{"formula": "barium palladium iridium silicide BaPdIrSi2", "sg": "I-4m2", "xc": "DFT-LDA", "remark": "doubtful: it includes the strain energy of another functional's geometry", "E_form [eV per atom]": -0.70}
{"formula": "La-Pd-In compound LaPdIn", "sg": "P-6m2", "xc": "PET-OMAD-S (machine-learned potential)", "remark": "doubtful: it relaxed to a cell whose proportions differ from the given one's by over 8%", "E_form [eV per atom]": -0.72}
{"formula": "Sc4CSeS2", "sg": "Imma", "case": "Imma order with 46% unlike pairs", "xc": "BEEF-vdW", "remark": "doubtful: it includes the strain energy of another functional's geometry", "E_form [eV per atom]": -1.55}
{"formula": "Re-Ga compound Re5Ga", "sg": "Cmmm", "xc": "r2SCAN meta-GGA", "remark": "doubtful: it includes the strain energy of another functional's geometry", "E_form [eV per atom]": 0.16}